Task: estimate the rMS-RPBEl result for La₂RuPt₃P₄ (space group P4̄m2, #115).
Answer: density of states within about 0.4 eV of the Fermi level 0.434 states/eV per atom

Q: What does PBEsol give for a neutral Cu-on-Y antisite defect (CuY) in Y₂CuSe (space group R3̄m, #166) (supercell of 28 atoms)?
A: The density of states within about 0.4 eV of the Fermi level is 0.718 states/eV per atom.